Formula, Symmetry, System, Functional, Remark, Result, experiment
MgVF6, R-3, -, r2SCAN, -, magnetization M 0.1 Bohr magnetons per atom, -
beta-Li3TaO4, C2/c, -1% uniaxial strain along [001], r2SCAN, -, directional harmonic mean hole mass ⟨1/mh*⟩⁻¹ 1.835 mₑ; energy relative to the unstrained structure 0.647 meV per atom; uniaxial tensile stress (negative in compression) -1.816 GPa, -
UNi2Si2, P4/nmm, -, MACE-MPA-0 (machine-learned potential), not the ground state; without LO-TO splitting, ω_max(Γ) 346 1/cm, -
GaBP2, P-4m2, -, M05-2X, -, calculated band gap Eg 3.7 eV, -
VGa2O4, Imma, -, r2SCAN, -, DOS within ~0.4 eV of EF 0.105 states/eV per atom; spin polarization near EF 64.56 %, -
Ni8As2P, C2/m, -, r2SCAN, -, calculated band gap Eg 0.0 eV, -
Cd3N2, P-3m1, -, PBEsol, -, enthalpy of formation 0.6 eV per atom, Cd3N2 (Ia-3): formation enthalpy 0.345 eV/atom (298 K)
ZnBe2S3, Cc, -, HSE06, -, avg. NN distance at the Zn site (4 neighbors) 2.321 angstrom, -
Cu4FeAl5, P4/mmm, -, EAM (force field), -, second-order elastic constant C11 50.94 GPa; second-order elastic constant C12 76.27 GPa; second-order elastic constant C13 78.54 GPa; second-order elastic constant C33 85.51 GPa; second-order elastic constant C44 49.97 GPa, -
TiAl2, I41/amd, +3% biaxial strain in the (001) plane, r2SCAN, -, DOS within ~0.4 eV of EF 0.429 states/eV per atom; energy relative to the unstrained structure 20.01 meV per atom; average in-plane stress (tensile positive) 6.466 GPa, -
Ni3AgSn3, Cm, -, PET-OMat-S (machine-learned potential), without LO-TO splitting, ω_max(Γ) 237 1/cm, -
SbSO, I4/mmm, -, LAK, -, enthalpy of formation -0.8 eV per atom, -